* monoclinic HfO2 (P21/c), S on O's site next to interstitial O, charge -2, on the O site with 3 Hf at 2.04 to 2.14 Å, atom: Hf with 6 O at 2.11 to 2.19 Å and 1 S at 2.42 Å, 2.3 Å from the defect: HSE06 ΔSCF on r2SCAN geometries (remark: such values missed their lab check, which had only other elements; the frozen core may make Hf's shifts 10 to 20% too large) Hf 4f core-level binding energy shift from the defect-free crystal -0.53 eV
* HfSiO4 (I41/amd), vacancy of O, charge +2, atom: Hf with 7 O at 1.99 to 2.27 Å, 2.3 Å from the defect: PBEsol ΔSCF on r2SCAN geometries (remark: such values missed their lab check, which had only other elements; the frozen core may make Hf's shifts 10 to 20% too large) Hf 4f core-level binding energy shift from the defect-free crystal 0.83 eV
* ordered Hf0.5Zr0.5O2 (Pc), N_O–W_Hf, polar orthorhombic phase, Hf and Zr in alternate (001) planes, charge +1, on the O site with 2 Hf at 2.04 to 2.13 Å and 1 Zr at 2.17 Å, atom: Hf with 6 O at 2.03 to 2.24 Å and 1 N at 2.30 Å, 2.3 Å from the defect: PBEsol ΔSCF on r2SCAN geometries (remark: such values missed their lab check, which had only other elements; the frozen core may make Hf's shifts 10 to 20% too large) Hf 4f core-level binding energy shift from the defect-free crystal 0.13 eV
* amorphous HfO2 on monolayer WS2, Hf atom (bonded to 6 O at 1.95 to 2.43 Å; 2.0 Å from the defect's centre; 2.2 Å into the amorphous HfO2 from the interface) at an O dangling bond (backed by two Hf) (charge -1; 1.2 Å into the amorphous HfO2 from the interface) in a stack: HSE06 ΔSCF on HSE06+D3(BJ) geometries (remark: atoms' shifts narrowly missed their lab check; one small model of the interface; the frozen core made Hf's shifts 21% too large in test molecules) Hf 4f XPS peak shift toward higher binding energy from the average position inside the amorphous HfO2 before the defect is introduced -0.61 eV
* TiN(001)/m-HfO2(010)/TiN(001) stack, Hf atom (bonded to 4 O at 1.94 to 2.08 Å and 1 F at 2.06 Å; bonded to the added F; 3.4 Å into the monoclinic HfO2(010) from the electrode's outer plane) at interstitial F (2.0 Å into the monoclinic HfO2(010) from the electrode's outer plane) in a stack: PBEsol ΔSCF on r2SCAN geometries (remark: atoms' shifts narrowly missed their lab check; one small model of the interface; the stack has a lower, rebuilt form; includes a wider rearrangement of the stack; atoms move off their sites; without the defect, a final state screened by an electron from the metal, up to 1 eV under the poorly screened one; a final state screened by an electron from the metal, up to 1 eV under the poorly screened one; the frozen core made Hf's shifts 21% too large in test molecules) ΔBE (Hf 4f, same atom, with defect minus without) 1.05 eV, contribution of initial-state effects to the hafnium 4f XPS shift compared with the same atom without the defect 0.82 eV, contribution of final-state screening to the hafnium 4f XPS shift compared with the same atom without the defect 0.23 eV
* monoclinic HfO2(010) between Pt(111) electrodes, Hf atom (bonded to 7 O at 2.05 to 2.22 Å; 5.3 Å into the monoclinic HfO2(010) from the electrode's outer plane) in a stack: LAK ΔSCF on r2SCAN geometries (remark: atoms' shifts narrowly missed their lab check; one small model of the interface; the shift's zero is unsure by a few tenths of an eV; the frozen core made Hf's shifts 21% too large in test molecules) ΔEB(Hf 4f) relative to the m-HfO2(010) average taken 3–5.5 Å from the metal electrode -0.17 eV
* HfO2 on Si(110) with an interfacial SiO2 layer, Hf atom (bonded to 5 O at 1.94 to 2.12 Å; 0.5 Å into the amorphous SiO2 from the SiO2/HfO2 interface nearest the channel's lower face) in a stack: PBEsol ΔSCF on HSE06 geometries (remark: atoms' shifts narrowly missed their lab check; one small model of the interface; a final state kept from drawing electrons into an empty level; the frozen core made Hf's shifts 21% too large in test molecules; includes this model's interface dipole) ΔEB(Hf 4f) referenced to the average line position inside the a-HfO2 layer -0.04 eV, initial-state contribution to the Hf 4f core-level shift relative to the mean line inside the amorphous HfO2 -0.40 eV, core-hole screening contribution to the Hf 4f shift with respect to the average line in the interior of the amorphous HfO2 0.36 eV
* a-HfO2 on monolayer MoS2, Hf atom (bonded to 8 O at 2.06 to 2.30 Å; 5.6 Å into the amorphous HfO2 from the interface) in a stack: PBEsol ΔSCF on HSE06+D3(BJ) geometries (remark: atoms' shifts narrowly missed their lab check; one small model of the interface; the frozen core made Hf's shifts 21% too large in test molecules) ΔEB(Hf 4f) referenced to the average line position inside the a-HfO2 layer 0.04 eV, initial-state contribution to the Hf 4f core-level shift relative to the mean line inside the amorphous HfO2 0.07 eV, core-hole screening contribution to the Hf 4f shift with respect to the average line in the interior of the amorphous HfO2 -0.03 eV
* GaAs(110)–HfO2 interface structure, Hf atom (bonded to 6 O at 2.03 to 2.13 Å; 4.1 Å into the amorphous HfO2 from the interface) in a stack: PBEsol ΔSCF on HSE06 geometries (remark: atoms' shifts narrowly missed their lab check; one small model of the interface; the frozen core made Hf's shifts 21% too large in test molecules) ΔEB(Hf 4f) referenced to the average line position inside the a-HfO2 layer -0.30 eV, initial-state contribution to the Hf 4f core-level shift relative to the mean line inside the amorphous HfO2 -0.27 eV, core-hole screening contribution to the Hf 4f shift with respect to the average line in the interior of the amorphous HfO2 -0.03 eV
* interface model of orthorhombic Hf0.5Zr0.5O2(100) on a-SiO2, Hf atom (bonded to 7 O at 1.94 to 2.53 Å and 1 H at 2.01 Å; bonded to the added H; 1.5 Å into the orthorhombic Hf0.5Zr0.5O2 from the interface) at interstitial H (charge -1; 3.4 Å into the orthorhombic Hf0.5Zr0.5O2 from the interface) in a stack: PBEsol ΔSCF on HSE06 geometries (remark: atoms' shifts narrowly missed their lab check; one small model of the interface; the alloy is an ordered stand-in; the frozen core made Hf's shifts 21% too large in test molecules) ΔBE (Hf 4f, same atom, with defect minus without) -0.45 eV, contribution of initial-state effects to the hafnium 4f XPS shift compared with the same atom without the defect -0.31 eV, contribution of final-state screening to the hafnium 4f XPS shift compared with the same atom without the defect -0.14 eV
* GaN(0001)–HfO2 interface structure, Hf atom (bonded to 8 O at 2.09 to 2.74 Å; 3.0 Å into the amorphous HfO2 from the interface at the N face (000-1) of GaN) in a stack: HSE06 ΔSCF (remark: atoms' shifts narrowly missed their lab check; one small model of the interface; the frozen core made Hf's shifts 21% too large in test molecules) ΔEB(Hf 4f) referenced to the average line position inside the a-HfO2 layer 0.66 eV
* amorphous HfO2/amorphous In3GaZn2O8 heterostructure, Hf atom (bonded to 6 O at 1.99 to 2.25 Å; 2.4 Å from the defect's centre; 0.5 Å into the amorphous HfO2 from the interface) at an O vacancy (charge 0; 1.6 Å into the amorphous In3GaZn2O8 from the interface) in a stack: PBEsol ΔSCF on HSE06 geometries (remark: atoms' shifts narrowly missed their lab check; one small model of the interface; the frozen core made Hf's shifts 21% too large in test molecules) ΔBE (Hf 4f, same atom, with defect minus without) -0.14 eV, contribution of initial-state effects to the hafnium 4f XPS shift compared with the same atom without the defect 0.13 eV, contribution of final-state screening to the hafnium 4f XPS shift compared with the same atom without the defect -0.27 eV